{"formula": "ZrSSe", "sg": "Pmn21, No. 31", "case": "neutral Se vacancy (site 2 of 2), 24-atom supercell", "xc": "SOGGA", "remark": "doubtful: the moment doesn't fit the electron count, so bands are partly filled on this k-mesh", "net spin magnetisation per cell [μ_B]": 1.76, "maximum atom-resolved spin moment [μ_B]": 0.262}
{"formula": "ZrTiSnS6", "case": "Br dopant on a S site (site 1 of 2) in a sheet, 1 out of 24", "xc": "r²SCAN+rVV10", "remark": "doubtful", "net spin magnetisation per cell [μ_B]": 0.999}
{"formula": "3R-AgInO2", "case": "Sb dopant on an Ag site, 1 out of 7", "xc": "MS0", "net spin magnetisation per cell [μ_B]": 1.926}
{"formula": "Al3PAs2", "sg": "I-4m2, No. 119", "case": "neutral H in an interstitial position, 30-atom supercell", "xc": "AM05", "remark": "doubtful", "net spin magnetisation per cell [μ_B]": 0.407, "maximum atom-resolved spin moment [μ_B]": 0.038}